Simulation summary

We ran HSE06 on r2SCAN geometries on an O atom (bonded to 2 In and 2 Zn; 3.57 Å from the defect) at an O vacancy holding one H (charge -1; as H on metal; the missing O was bonded to 2 In, 1 Ga and 1 Zn; nearest metals Zn at 1.8 Å, Ga at 1.9 Å, In at 2.0 Å, In at 2.6 Å and In at 3.8 Å) in reduced-density amorphous InGaZnO₄ (ρ = 5.24 g cm⁻³) (remark: such values missed their lab check; a learned potential made the glass; it may ionize in a larger cell; metals trap two of the electrons, and in HSE06 such forms are almost never as stable as charge +1) and found that its C_Q(¹⁷O) is 1.09 MHz.
We ran r2SCAN with semicore states on an O atom (bonded to 2 In and 1 Ga at 1.83 to 2.15 Å) in amorphous In-Ga oxide (In:Ga = 3:1) (defect-free, quenched sample 3) (remark: such values missed their lab check; a learned potential made the glass) and found that its C_Q(¹⁷O) is 4.51 MHz.
When an O atom (bonded to 3 In and 1 Zn; 3.08 Å from the defect) at an O vacancy (charge 0; the missing O was bonded to 4 In; nearest metals In at 1.6 Å, In at 2.0 Å, In at 2.2 Å, In at 2.6 Å and Ga at 3.7 Å) in amorphous multicomponent oxide with In, Ga and Zn cations in a mole ratio of 4:1:1 is calculated with LAK on r2SCAN geometries (remark: such values missed their lab check; a learned potential made the glass; it may ionize in a larger cell), the C_Q(¹⁷O) is 2.82 MHz.
We ran r2SCAN with semicore states on an O atom (bonded to 3 In and 1 Ga at 2.02 to 2.22 Å) in amorphous In-Ga-Zn oxide (In:Ga:Zn = 3:1:2) (defect-free, quenched sample 3) (remark: such values missed their lab check; a learned potential made the glass) and found that its C_Q(¹⁷O) is -1.63 MHz.
When an O atom (bonded to 2 In, 1 Ga and 1 Zn; 3.23 Å from the defect) at interstitial H (charge +1; as a hydroxyl; nearest metals In at 2.5 Å, Zn at 2.7 Å, In at 2.8 Å, Ga at 2.9 Å and In at 3.1 Å) in amorphous multicomponent oxide with In, Ga and Zn cations in a mole ratio of 2:1:2 is calculated with LAK on r2SCAN geometries (remark: such values missed their lab check; a learned potential made the glass), the C_Q(¹⁷O) is -2.04 MHz.
When an O atom (bonded to 1 In and 3 Ga at 1.86 to 2.17 Å) in In-Ga-O in the amorphous phase (In:Ga at. ratio 1:1) (defect-free, quenched sample 2) is calculated with r2SCAN (remark: such values missed their lab check; a learned potential made the glass), the C_Q(¹⁷O) is -3.49 MHz and the quadrupolar asymmetry parameter η_Q is 0.44.
We ran LAK on r2SCAN geometries on an O atom (bonded to 3 In at 2.04 to 2.14 Å) in amorphous multicomponent oxide with In, Ga and Zn cations in a mole ratio of 2:1:1 (defect-free, quenched sample 3) (remark: such values missed their lab check; a learned potential made the glass) and found that its C_Q(¹⁷O) is 3.77 MHz.
We ran r2SCAN on an O atom (bonded to 1 In and 2 Ga; 2.85 Å from the defect) at interstitial H (charge -1; as H on metal; nearest metals Ga at 1.8 Å, In at 2.0 Å, Ga at 2.8 Å, Ga at 3.0 Å and Ga at 3.2 Å) in amorphous In-Ga-Zn oxide (In:Ga:Zn = 2:3:1) (remark: such values missed their lab check; a learned potential made the glass; usually not the lowest form at this charge) and found that its C_Q(¹⁷O) is 6.39 MHz and its quadrupolar asymmetry parameter η_Q is 0.18.
We ran r2SCAN on an O atom (bonded to 1 Ga and 2 Zn; 3.78 Å from the defect) at interstitial H (charge -1; as a hydroxyl; nearest metals Zn at 2.4 Å, Ga at 2.4 Å, Zn at 2.6 Å, Ga at 2.9 Å and Zn at 3.2 Å) in amorphous In-Ga-Zn oxide (In:Ga:Zn = 1:3:6) (remark: such values missed their lab check; a learned potential made the glass; it may ionize in a larger cell; metals trap two of the electrons, and in HSE06 such forms are almost never as stable as charge +1) and found that its C_Q(¹⁷O) is 6.01 MHz and its quadrupolar asymmetry parameter η_Q is 0.20.
When an O atom (bonded to 4 In; 3.74 Å from the defect) at interstitial H (charge +1; as a hydroxyl; nearest metals Zn at 2.4 Å, Zn at 2.4 Å, In at 2.6 Å, Zn at 2.8 Å and Zn at 2.9 Å) in amorphous multicomponent oxide with In, Ga and Zn cations in a mole ratio of 3:1:1 is calculated with HSE06 on r2SCAN geometries (remark: such values missed their lab check; a learned potential made the glass), the C_Q(¹⁷O) is 3.22 MHz.
We ran HSE06 on r2SCAN geometries on an O atom (bonded to 3 Ga; 2.55 Å from the defect) (the higher in coupling of 2 such) at an O vacancy holding one H (charge -1; as H on metal; the missing O was bonded to 3 Ga; nearest metals Ga at 1.6 Å, Ga at 1.9 Å, Ga at 2.4 Å, Ga at 3.2 Å and Ga at 3.5 Å) in Ga₂O₃ (amorphous) (remark: such values missed their lab check; a learned potential made the glass; metals trap two of the electrons, and in HSE06 such forms are almost never as stable as charge +1) and found that its C_Q(¹⁷O) is 6.31 MHz.
When an O atom (bonded to 2 Ga and 1 Zn; 2.68 Å from the defect) at interstitial H (charge -1; as H on metal; nearest metals Ga at 1.8 Å, In at 1.8 Å, Zn at 2.5 Å, In at 2.8 Å and Ga at 2.8 Å) in amorphous multicomponent oxide with In, Ga and Zn cations in a mole ratio of 4:2:3 is calculated with HSE06 on r2SCAN geometries (remark: such values missed their lab check; a learned potential made the glass; usually not the lowest form at this charge), the C_Q(¹⁷O) is 6.00 MHz.
We ran LAK on r2SCAN geometries on an O atom (bonded to 4 Zn; 2.94 Å from the defect) at an O vacancy holding one H (charge +1; as H on metal; the missing O was bonded to 4 Zn; nearest metals Zn at 1.7 Å, Zn at 2.1 Å, Zn at 2.7 Å, Zn at 2.7 Å and Ga at 3.2 Å) in Ga-Zn-O in the amorphous phase (Ga:Zn at. ratio 1:5) (remark: such values missed their lab check; a learned potential made the glass) and found that its C_Q(¹⁷O) is 1.89 MHz.
We ran HSE06 on r2SCAN geometries on an O atom (neighbours In at 2.09 Å (which has 6 O), In at 2.14 Å (6 O), In at 2.23 Å (5 O); 2.82 Å from the defect) at interstitial H (charge -1; as H on metal; nearest metals Zn at 1.7 Å, In at 1.9 Å, Zn at 2.5 Å, Zn at 3.2 Å and In at 3.3 Å) in In-Zn-O in the amorphous phase (In:Zn at. ratio 1:1) (remark: such values missed their lab check; a learned potential made the glass; usually not the lowest form at this charge) and found that its C_Q(¹⁷O) is 4.48 MHz and its quadrupolar asymmetry parameter η_Q is 0.24.
We ran r2SCAN on an O atom (bonded to 1 In and 2 Ga; to 1 In and 3 Ga without the defect; 3.63 Å from the defect) at interstitial H (charge -1; as a hydroxyl; nearest metals Ga at 2.5 Å, In at 2.5 Å, Ga at 2.5 Å, Ga at 2.8 Å and In at 2.9 Å) in In-Ga-O in the amorphous phase (In:Ga at. ratio 1:5) (remark: such values missed their lab check; a learned potential made the glass; metals trap two of the electrons, and in HSE06 such forms are almost never as stable as charge +1) and found that its C_Q(¹⁷O) is -4.05 MHz and its quadrupolar asymmetry parameter η_Q is 0.55.
We ran HSE06 on r2SCAN geometries on an O atom (bonded to 3 Ga; 3.52 Å from the defect) at interstitial H (charge +1; as a hydroxyl; nearest metals Ga at 2.4 Å, Ga at 2.4 Å, Ga at 2.7 Å, Ga at 2.8 Å and Ga at 3.0 Å) in amorphous In-Ga oxide (In:Ga = 1:2) (remark: such values missed their lab check; a learned potential made the glass; includes a lasting rearrangement of the glass) and found that its C_Q(¹⁷O) is 6.27 MHz.
When an O atom (bonded to 4 In at 2.07 to 2.28 Å) in In₂O₃ (amorphous) (defect-free, quenched sample 4) is calculated with LAK on r2SCAN geometries (remark: such values missed their lab check; a learned potential made the glass), the C_Q(¹⁷O) is 3.19 MHz.
When an O atom (bonded to 3 In and 1 Zn; 3.55 Å from the defect) at interstitial H (charge -1; as a hydroxyl; nearest metals Ga at 2.4 Å, Zn at 2.6 Å, In at 2.7 Å, Ga at 2.8 Å and In at 2.9 Å) in amorphous multicomponent oxide with In, Ga and Zn cations in a mole ratio of 3:2:1 is calculated with LAK on r2SCAN geometries (remark: such values missed their lab check; a learned potential made the glass; it may ionize in a larger cell; metals trap two of the electrons, and in HSE06 such forms are almost never as stable as charge +1), the C_Q(¹⁷O) is 2.88 MHz.
We ran HSE06 on r2SCAN geometries on an O atom (bonded to 2 In and 2 Zn; 3.94 Å from the defect) at interstitial H (charge +1; as a hydroxyl; nearest metals Zn at 2.6 Å, Zn at 2.6 Å, In at 2.6 Å, Zn at 2.8 Å and Zn at 2.8 Å) in amorphous multicomponent oxide with In, Ga and Zn cations in a mole ratio of 5:1:6 (remark: such values missed their lab check; a learned potential made the glass; includes a lasting rearrangement of the glass) and found that its C_Q(¹⁷O) is -2.06 MHz.
When an O atom (bonded to 1 In and 3 Zn; 3.49 Å from the defect) at an O vacancy holding one H (charge +1; as H on metal; the missing O was bonded to 1 In and 4 Zn; nearest metals Zn at 1.8 Å, Zn at 2.2 Å, In at 2.2 Å, Zn at 2.6 Å and Zn at 2.7 Å) in In-Zn-O in the amorphous phase (In:Zn at. ratio 1:5) is calculated with r2SCAN (remark: such values missed their lab check; a learned potential made the glass), the C_Q(¹⁷O) is -3.96 MHz and the quadrupolar asymmetry parameter η_Q is 0.74.
When an O atom (bonded to 3 In; 3.34 Å from the defect) at an O vacancy holding one H (charge +1; as H on metal; the missing O was bonded to 4 In; nearest metals In at 2.0 Å, In at 2.3 Å, In at 2.6 Å, In at 2.7 Å and Ga at 3.4 Å) in amorphous multicomponent oxide with In, Ga and Zn cations in a mole ratio of 10:1:1 is calculated with HSE06 on r2SCAN geometries (remark: such values missed their lab check; a learned potential made the glass), the C_Q(¹⁷O) is 5.03 MHz.
When an O atom (bonded to 1 Ga and 3 Zn; 3.42 Å from the defect) at an O vacancy (charge 0; the missing O was bonded to 1 In and 2 Zn; nearest metals In at 1.2 Å, Zn at 2.3 Å, Zn at 2.4 Å, In at 3.0 Å and Zn at 3.1 Å) in amorphous multicomponent oxide with In, Ga and Zn cations in a mole ratio of 2:1:3 is calculated with LAK on r2SCAN geometries (remark: such values missed their lab check; a learned potential made the glass; includes a lasting rearrangement of the glass), the C_Q(¹⁷O) is 3.39 MHz.
When an O atom (bonded to 3 Ga; 3.28 Å from the defect) at interstitial H (charge +1; as a hydroxyl; nearest metals Ga at 2.2 Å, Ga at 2.5 Å, Ga at 2.7 Å, In at 2.8 Å and Ga at 3.3 Å) in amorphous multicomponent oxide with In, Ga and Zn cations in a mole ratio of 2:2:1 is calculated with LAK on r2SCAN geometries (remark: such values missed their lab check; a learned potential made the glass), the C_Q(¹⁷O) is 4.14 MHz.
When an O atom (bonded to 2 Ga and 2 Zn; 3.55 Å from the defect) at an O vacancy holding one H (charge -1; as H on metal; the missing O was bonded to 2 In and 1 Ga; nearest metals Ga at 1.8 Å, In at 1.8 Å, In at 2.0 Å, Ga at 3.2 Å and Ga at 3.2 Å) in amorphous In-Ga-Zn oxide (In:Ga:Zn = 1:3:2) is calculated with LAK on r2SCAN geometries (remark: such values missed their lab check; a learned potential made the glass; it may ionize in a larger cell; metals trap two of the electrons, and in HSE06 such forms are almost never as stable as charge +1), the C_Q(¹⁷O) is -1.95 MHz.
We ran r2SCAN on an O atom (bonded to 1 In and 3 Zn; 3.67 Å from the defect) at an O vacancy (charge +2; the missing O was bonded to 3 In and 2 Zn; nearest metals Zn at 2.2 Å, In at 2.4 Å, In at 2.4 Å, Zn at 2.4 Å and In at 2.6 Å) in amorphous In-Zn oxide (In:Zn = 1:2) (remark: such values missed their lab check; a learned potential made the glass) and found that its C_Q(¹⁷O) is 2.22 MHz and its quadrupolar asymmetry parameter η_Q is 0.76.
We ran r2SCAN on an O atom (bonded to 1 Ga and 3 Zn; 3.79 Å from the defect) at interstitial H (charge -1; as a hydroxyl; nearest metals Ga at 2.5 Å, Zn at 2.6 Å, Zn at 2.6 Å, In at 2.6 Å and Zn at 2.7 Å) in amorphous multicomponent oxide with In, Ga and Zn cations in a mole ratio of 1:1:4 (remark: such values missed their lab check; a learned potential made the glass; it may ionize in a larger cell; metals trap two of the electrons, and in HSE06 such forms are almost never as stable as charge +1; the sign means little, as η is near 1) and found that its C_Q(¹⁷O) is -2.36 MHz and its quadrupolar asymmetry parameter η_Q is 0.94.